DFT results

Crystal & Space group & Theory & Remark & Result \\
\hline
lithium phosphide & Fm-3m & PBE0 & - & calculated bandgap 2.91 eV \\
C2 Ta1 V1 & P-6m2 & PET-OMat-S (machine-learned potential) & without LO-TO splitting & highest optical phonon frequency at Γ 723 cm-1 \\